Simulation summary

| formula | system | functional | remark | net Al GPC at 200 °C [atoms/nm²] | net Ru GPC at 200 °C [atoms/nm²] |
|---|---|---|---|---|---|
| thermal ALD of RuAl on Al-terminated RuAl(100) from Ru(chd)(CO)3, then AlH(CH3)2 | doses: 10 Pa for 2 s then 100 Pa for 10 s, with 5 s purges, chd: 1,3-cyclohexadiene | a mean-field microkinetic model on rev-vdW-DF2 (worse than guessing on published processes) | this model missed its lab check; growth from the precursor alone may be false; the model has no sink for the precursor's carbon, so any that stays limits growth; some by-products' volatility is assumed; no growth of RuAl, with solid Al2O3 favoured; that may be false, as this functional puts deposition too far uphill; not yet steady | 0.15 | 0.00 |